DFT results

crystal  case  functional  remark  result
vacuum-separated ZrO2 (001) slab containing 6 cation planes and constructed from the non-centrosymmetric orthorhombic structure (space group Pca2_1)  polar axis: c, positive face: 2 F⁻ added per cell, negative face: 2 × (O → F) per cell, cell area: 27 Å², face labels: by as-cut polarization  PBEsol on r2SCAN+rVV10 geometries  not checked against measurements; the film left that phase as it relaxed, and what it became depends on the search; rough, as the bare film leaves this phase  per-pair energy of placing charges on the bare film's surfaces by reaction with HF and elimination of H2O (negative means energetically favourable) -2.630 eV
slab model of the tetragonal Hf0.5Zr0.5O2 (112) surface (P42/nmc, free-standing, 8 cation layers)  indices in the a, b, c = 3.6, 3.6, 5.2 Å setting, Hf/Zr alternating plane by plane, after adsorption of 1 NH3 per side per 37 Å² cell  r2SCAN+rVV10  not checked against measurements; it may have no barrier to the lower form; rough, as the bare film leaves this phase; only metastable  binding energy per adsorbed NH3 relative to the pristine film (negative for favorable binding) -1.285 eV